Simulation summary

r²SCAN gives Ti4ZnSn [C2/m] a total DOS at the Fermi energy calculated with SOC of 0.49 per eV per atom.